Within r²SCAN, an O atom (bonded to 3 In and 1 Ga; 3.31 Å from the defect) at interstitial H (charge +1; as a hydroxyl; nearest metals In at 2.4 Å, In at 2.6 Å, Ga at 2.9 Å, Ga at 3.0 Å and Zn at 3.2 Å) in reduced-density amorphous InGaZnO4 (ρ = 5.24 g cm⁻³) (remark: not checked against measurements; a learned potential made the glass; without the cell's charged background, about 0.2 eV higher per unit of positive charge; with the core hole its sign may differ) is found to have an initial-state chemical shift of the O 1s binding energy from its mean in the defect-free film of 0.20 eV and a change in the atom's initial-state O 1s binding energy on introducing the defect of 0.08 eV. A C atom (in C6H17N2OZr; bonded to 3 H and N; C-N 1.45 Å) of the adsorbed product of the step O-Zr(NEtMe)3* + H2O → O-Zr(NEtMe)2(OH)* + HNEtMe (earlier: Zr(NEtMe)4 binds at O-H and loses NEtMe as HNEtMe) on (101) face of alpha-cristobalite SiO2 carrying 4.9 hydroxyls per square nanometre as single silanols (coverage 0.61 per nm²) was studied in r2SCAN on r2SCAN+rVV10 geometries (remark: the product may have lower forms), where its ground-state Bader charge of C equals 0.35 e, its Bader charge of C with the core hole (hole charge included) equals -0.76 e and its Bader electrons gained by the adsorbate upon core-hole creation (overestimates the charge transfer) equals 0.09.